Formula & Space group & System & Functional & Result \\
\hline
ordered Sc2Al0.5In0.5Si2 & P4/m, #83 & - & r²SCAN & volume 18 Å³/atom \\
ordered ReS0.5Se1.25Te0.25 & P3m1, #156 & - & GGA-PBEsol & density of states within about 0.4 eV of the Fermi level 0.873 states/eV per atom; spin polarisation near the Fermi level 3.09 %; largest spin moment on one atom 0.257 μB \\
Mn2RuAuSb2 & P-4m2 & +3% uniaxial strain along [110] & PBEsol+DMFT & largest lasting moment of a d shell in the paramagnet 3.780 μB; largest instantaneous moment of a d shell 3.894 μB \\
HgPbSSe & P2/m, #10 & P = 6 GPa & HSE03 & theoretical band gap 0.0 eV \\